DFT results

Compound & Symmetry & Method & Remark & Energy per atom referenced to the Pca21 structure [meV/atom] \\
\hline
monoclinic HfO2 & P21/c & PET-MAD-S 1.6 (machine-learned potential) & - & -21.95 \\
ZrO2 & P42/nmc & WC & doubtful: it includes the strain energy of another functional's geometry & 8.24 \\